DFT results

NH2/NH-bearing a-Si3N4 + 5.2 HF(ads)/nm² in a rearranged geometry (1.16 nm² supercell) was studied in r2SCAN+rVV10 (remark: a rebuilt layer, which a real surface needn't reach; from a provisional projection; one patch of a glass that a learned potential made), where its arithmetic mean of the H-N ICOHP over added H atoms bonded to 1 N equals -8.94 eV and its ICOBI bond index of the H–N bonds, averaged over added H with N coordination number 1 equals 0.86.
AlN(0001) with 75% of the surface Al atoms terminated by NH2 and 25% by NH3, after adsorption of 4.0 HF/nm² (1.00 nm² supercell) was studied in r2SCAN+rVV10 (remark: from a provisional projection; the polar slab has an unscreened field), where its arithmetic mean of the H-N ICOHP over added H atoms bonded to 1 N equals -8.79 eV and its ICOBI bond index of the H–N bonds, averaged over added H with N coordination number 1 equals 0.86.